Calculated properties

[DFT-PBEsol] Sc3Ru2Al [P4/mmm], (110) facet, t_film = 4.6 Å: surface energy = 1.78 J/m^2
[DFT-HSE06] ordered Hg0.75Zn0.25S [P-43m], Cd_Zn, 1 out of 4: computed largest gap near EF = 0.972 eV, computed energy gap between occupied and unoccupied states = 0.972 eV
[BLYP+SOC] Rh4NiZn [C2/m], (010) facet, t_film = 3.9 Å (remark: doubtful): electronic density of states near the Fermi level (within about 0.2 eV) = 1.927 states/eV per atom
[DFT-PBEsol] Zn5S4Se [I-4m2], (100) surface, 5.7 Å film: computed lowest direct bandgap = 2.228 eV
[v2-sregTM] GaGe2Sb [I-42d], (110) surface, 10.4 Å film: electronic density of states near the Fermi level (within about 0.2 eV) = 0.147 states/eV per atom
[DFT-HSE06] Zr3TiAs4 [P3m1], (11-20) surface, 9.3 Å film (remark: doubtful: it includes the strain energy of another functional's geometry): surface energy = 1.52 J/m^2
[DFT (LDA)] CrAl, (110) surface slab, t ≈ 11 Å, outermost Al atoms replaced with Ga (remark: doubtful): electronic density of states near the Fermi level (within about 0.2 eV) = 0.778 states/eV per atom, spin polarisation of the electronic states near the Fermi level = 1.39 %, largest local magnetic moment (spin contribution) = 2.441 Bohr magnetons
[PET-OMAD-S (machine-learned potential)] Ag2HgGeS3Te [Cm]: E_form = -0.18 eV/atom
[DFT-r2SCAN] Cs5AgO2Te [P4/mmm], V_O (q = 0), cell size N_atoms = 36: average outward breathing displacement of the defect's nearest neighbours = 0.044 Å, maximum atomic displacement in the host lattice = 0.255 Å
[PET-OMat-S (machine-learned potential)] NbVCo2 [P4/mmm]: bulk modulus B0 = 178 GPa
[PET-OMAD-S (machine-learned potential)] L12 AuCu3 [Pm-3m], (311) facet, t_film = 4.5 Å: surface energy = 1.63 J/m^2
[DFT-PBEsol] AgCu9 [P4/mmm]: lowest optical phonon frequency at Γ (imaginary shown as negative) = 53.83 cm^-1
[DFT-PBEsol] Pd4CuSn [C2/m], (100) facet, t_film = 9.0 Å: electron work function = 4.94 eV
[AM05] La2CuSi2 [C2/m], Sn_Si (3-fold site), 1 out of 12 (remark: doubtful: it includes the strain energy of another functional's geometry): substitution energy E_sub = 0.53 eV
[DFT-PBEsol] HgGaTeI, Ge_Ga in a sheet, 1 out of 9 (remark: doubtful): electron work function = 4.30 eV
[DFT-r2SCAN] Zr3Ti3Sn2Si [P-62m]: a-axis lattice constant = 7.284 Å, unit-cell edge length c = 3.882 Å
[DFT-HSE06] SrCuTaS4 [P2_1/m], (010) facet, t_film = 8.3 Å: surface energy = 0.12 J/m^2
[DFT-r2SCAN] InGa3Sb4 [Pm], neutral Sb-on-Ga antisite (site 1 of 3), 32-atom cell: average outward breathing displacement of the defect's nearest neighbours = 0.266 Å, maximum atomic displacement in the host lattice = 0.408 Å
[EAM (force field)] FeCoPdNi [P4mm] (remark: without LO-TO splitting): highest Γ-point phonon frequency = 290 cm^-1
[DFT-r2SCAN] TiVSi4 [C2/m], v_Si (q = 0) (next to 4 Si, 1 Ti and 3 V), cell size N_atoms = 36: electronic density of states near the Fermi level (within about 0.4 eV) = 0.344 states/eV per atom
[MACE-MPA-0 (machine-learned potential)] Au5CuBi4 [I4]: lowest optical phonon frequency at Γ (imaginary shown as negative) = 32.30 cm^-1
[r2SCAN-L] MoRu2Ni2 [I4mm], W_Mo, 1 out of 5 (remark: doubtful: it includes the strain energy of another functional's geometry): substitution energy E_sub = 0.13 eV
[MACE-MPA-0 (machine-learned potential)] Ti2CrN3 [C2/m]: E_form = -1.32 eV/atom
[DFT-PBEsol] NiPt7Al4 [Pm]: electronic density of states near the Fermi level (within about 0.4 eV) = 0.426 states/eV per atom, alloy formation enthalpy from the Pnma parent compounds Ni2Al and Pt2Al = -10.72 meV/atom
[HISS] MnPdO4 [C2/m] (remark: not the ground state): magnetization M = 0.50 μ_B/atom
[HISS] Pt6AuSn [P4/mmm], Ga_Au, 1 out of 4: electronic density of states near the Fermi level (within about 0.4 eV) = 0.615 states/eV per atom
[HISS] Mg2Al2S2Se3 [P-3m1], two-dimensional crystal, number of layers: 2: conduction band minimum below the vacuum level = 2.80 eV
[DFT-r2SCAN] Pb2TiSnO6 [R3], In substituting for Pb (site 2 of 2), 1 in 8: a-axis lattice constant = 5.356 Å, unit-cell edge length c = 19.61 Å
[DFT-HSE06] Mg2Au3Bi [P4/mmm], (101) facet, t_film = 9.5 Å (remark: doubtful: it includes the strain energy of another functional's geometry): surface energy = 0.89 J/m^2
[DFT-r2SCAN] Cs2CaCdI6 [P-3m1]: cell volume per atom = 45.2 Å^3/atom
[DFT-r2SCAN] ordered ZnS0.2Se0.4Te0.4 [I-4m2], (100) facet, t_film = 6.1 Å: ionisation energy = 5.39 eV
[DFT-HSE06] ScCuSeS [Cm]: E_form = -1.42 eV/atom